Calculated properties

At the DFT (r2SCAN) level, Fe8Zr3Hf (R3m, No. 160) shows a shear modulus of 88.2 GPa, a Young's modulus of 219 GPa, a Poisson ratio of 0.24, a density of 8.40 g/cm³, a hydrostatic bulk modulus of 140 GPa and a universal anisotropy index of 0.10.